{"formula": "RhPtPd2Ga2", "case": "slab cut parallel to the (110) plane, ~7 Å thick, indexed on the ordered crystal's axes", "xc": "HSE06", "vacuum work function [eV]": 4.6}
{"formula": "cubic MnRuCoSi", "sg": "F-43m", "case": "(110) surface, 6.1 Å thin film", "xc": "r2SCAN", "remark": "doubtful", "vacuum work function [eV]": 4.5}
{"formula": "LuZn2", "sg": "Imma", "case": "(110) surface, 9.1 Å film", "xc": "r2SCAN", "vacuum work function [eV]": 3.5}
{"formula": "monoclinic Ti2WMoC4", "sg": "C2/m", "case": "(010) surface, 6.1 Å thin film", "xc": "PBEsol", "vacuum work function [eV]": 4.2}